Compound	Symmetry	Functional	Result
Na2KAt3	P-3m1, trigonal	PET-MAD-S 1.6 (machine-learned potential)	c44 8.30 GPa; polycrystalline Poisson's ratio ν (Hill average) 0.309; longitudinal wave velocity of the polycrystalline aggregate 1.948 km/s; polycrystalline transverse sound velocity 1.024 km/s; Debye temperature (elastic) 98.44 K
AuAgBr6	P312, trigonal	DFT-LDA	c44 10.56 GPa; polycrystalline Poisson's ratio ν (Hill average) 0.413; longitudinal wave velocity of the polycrystalline aggregate 3.024 km/s; polycrystalline transverse sound velocity 1.163 km/s; Debye temperature (elastic) 133.7 K
GaAl3BAs5	R3m, rhombohedral	PET-OMat-S (machine-learned potential)	c44 38.15 GPa; polycrystalline Poisson's ratio ν (Hill average) 0.251; empirical Vickers hardness estimate 6.383 GPa; longitudinal wave velocity of the polycrystalline aggregate 5.573 km/s; polycrystalline transverse sound velocity 3.212 km/s; Debye temperature (elastic) 380.5 K
Li2LaInO4	I-42m, tetragonal	MACE-MPA-0 (machine-learned potential)	c44 23.45 GPa; polycrystalline Poisson's ratio ν (Hill average) 0.348; longitudinal wave velocity of the polycrystalline aggregate 4.792 km/s; polycrystalline transverse sound velocity 2.315 km/s; Debye temperature (elastic) 330.1 K
Zr2CoRh	P4/mmm, tetragonal	MACE-MPA-0 (machine-learned potential)	c44 31.95 GPa; polycrystalline Poisson's ratio ν (Hill average) 0.398; longitudinal wave velocity of the polycrystalline aggregate 4.682 km/s; polycrystalline transverse sound velocity 1.925 km/s; Debye temperature (elastic) 251.4 K
ordered RbCd0.5Hg0.5Sb	P-6m2, hexagonal	DFT (PBEsol)	c44 9.76 GPa; polycrystalline Poisson's ratio ν (Hill average) 0.245; longitudinal wave velocity of the polycrystalline aggregate 2.770 km/s; polycrystalline transverse sound velocity 1.611 km/s; Debye temperature (elastic) 160.6 K
BaLaCuSe4	I4mm, tetragonal	MACE-MPA-0 (machine-learned potential)	c44 23.42 GPa; polycrystalline Poisson's ratio ν (Hill average) 0.337; longitudinal wave velocity of the polycrystalline aggregate 3.736 km/s; polycrystalline transverse sound velocity 1.855 km/s; Debye temperature (elastic) 210.3 K
In5AlSb5As	P3m1, trigonal	DFT (PBEsol)	c44 19.64 GPa; polycrystalline Poisson's ratio ν (Hill average) 0.294; empirical Vickers hardness estimate 3.309 GPa; longitudinal wave velocity of the polycrystalline aggregate 3.710 km/s; polycrystalline transverse sound velocity 2.004 km/s; Debye temperature (elastic) 208.5 K
Hg2GeTe4	I-42m, tetragonal	MACE-MPA-0 (machine-learned potential)	c44 15.67 GPa; polycrystalline Poisson's ratio ν (Hill average) 0.222; longitudinal wave velocity of the polycrystalline aggregate 2.192 km/s; polycrystalline transverse sound velocity 1.310 km/s; Debye temperature (elastic) 130.2 K
VMn2	I4/mmm, tetragonal	PET-OMat-S (machine-learned potential)	c44 94.91 GPa; polycrystalline Poisson's ratio ν (Hill average) 0.279; longitudinal wave velocity of the polycrystalline aggregate 6.486 km/s; polycrystalline transverse sound velocity 3.593 km/s; Debye temperature (elastic) 527.1 K
NbCuRhAl	P4mm	PET-MAD-S 1.6 (machine-learned potential)	c44 97.27 GPa; polycrystalline Poisson's ratio ν (Hill average) 0.303; longitudinal wave velocity of the polycrystalline aggregate 5.669 km/s; polycrystalline transverse sound velocity 3.013 km/s; Debye temperature (elastic) 413.4 K
BeHg4Se5	I-4, tetragonal	PET-OMAD-S+D3(BJ) (machine-learned potential)	c44 25.85 GPa; polycrystalline Poisson's ratio ν (Hill average) 0.366; longitudinal wave velocity of the polycrystalline aggregate 3.191 km/s; polycrystalline transverse sound velocity 1.465 km/s; Debye temperature (elastic) 168.3 K
TiRh4Al3	P4/mmm, tetragonal	PET-OMat-S (machine-learned potential)	c44 98.90 GPa; polycrystalline Poisson's ratio ν (Hill average) 0.330; longitudinal wave velocity of the polycrystalline aggregate 5.952 km/s; polycrystalline transverse sound velocity 3.000 km/s; Debye temperature (elastic) 416.3 K
SrAu3Ga2	P6/mmm, hexagonal	PET-OMAD-S (machine-learned potential)	c44 27.69 GPa; polycrystalline Poisson's ratio ν (Hill average) 0.354; longitudinal wave velocity of the polycrystalline aggregate 3.260 km/s; polycrystalline transverse sound velocity 1.552 km/s; Debye temperature (elastic) 191.5 K
CaMgRh2Ge2	P-3m1, trigonal	PET-OMat-S (machine-learned potential)	c44 37.81 GPa; polycrystalline Poisson's ratio ν (Hill average) 0.266; longitudinal wave velocity of the polycrystalline aggregate 4.743 km/s; polycrystalline transverse sound velocity 2.679 km/s; Debye temperature (elastic) 335.5 K
Mg2Zn4S3Te3	P3m1, trigonal	PET-OMAD-S (machine-learned potential)	c44 15.44 GPa; polycrystalline Poisson's ratio ν (Hill average) 0.329; longitudinal wave velocity of the polycrystalline aggregate 4.249 km/s; polycrystalline transverse sound velocity 2.147 km/s; Debye temperature (elastic) 245.9 K